Crystal	Space group	Case	Theory	Remark	Total energy with respect to the P3m1-ordered phase [meV per atom]
In4Se3S	P-3m1	P-3m1 order with 0% unlike pairs	rev-vdW-DF2	-	-0.307
Hf5S2Se8	P-3m1	P-3m1 order with 20% unlike pairs	PBE+D3(BJ)	-	0.073
Sn2SSe3	P-3m1	P-3m1 order with 25% unlike pairs	r2SCAN meta-GGA	doubtful: it includes the strain energy of another functional's geometry	-0.133
ordered MoS₀.₅Se₁.₅	#164	P3̄m1 chemical order, 20% hetero-pairs	DFT-LDA	doubtful: it includes the strain energy of another functional's geometry	1.158
ordered Ta₀.₅Nb₀.₅C	#164	-	WC	doubtful: it includes the strain energy of another functional's geometry	1.591
WTeMoO₉	#164	P3̄m1 chemical order, 0% hetero-pairs	optB86b-vdW	doubtful: it includes the strain energy of another functional's geometry	-0.678
W2S3Se	P-3m1	-	MACE-MPA-0+D3(BJ) (machine-learned potential)	-	-0.050
ZrTiVN₃	#164	P3̄m1 chemical order, 33% hetero-pairs	rSCAN	doubtful: it includes the strain energy of another functional's geometry	0.883
Hf2SSe3	P-3m1	P-3m1 order with 25% unlike pairs	PBE0	doubtful: it includes the strain energy of another functional's geometry	-0.006
HfZrVN3	P-3m1	P-3m1 order with 0% unlike pairs	WC	doubtful: it includes the strain energy of another functional's geometry	2.460
HfNb₂Mo₃N₆	#187	P6̄m2 chemical order, 0% hetero-pairs	LAK	doubtful: it includes the strain energy of another functional's geometry	-8.207
ZrMoN₂	#164	P3̄m1 chemical order, 8% hetero-pairs	DFT-LDA	doubtful: it includes the strain energy of another functional's geometry	19.23
MoSSe	#164	-	PBE+D3(BJ)	-	-0.425
ordered WS₀.₅Se₁.₅	#187	P6̄m2 chemical order, 15% hetero-pairs	DFT-LDA	doubtful: it includes the strain energy of another functional's geometry	2.471
ordered Cd₀.₅Zn₀.₅O	#31	Pm chemical order, 50% hetero-pairs	GGA-PBE	doubtful: it includes the strain energy of another functional's geometry	-26.54
NbSSe	#187	P6̄m2 chemical order, 5% hetero-pairs	DFT-LDA	doubtful: it includes the strain energy of another functional's geometry	4.171